First-principles data

crystal	symmetry	theory	transverse speed of sound in a polycrystal [km/s]	elastic Debye temperature [K]
ordered HgTe0.75Se0.25	P-43m	Stillinger-Weber (force field)	1.368	143.8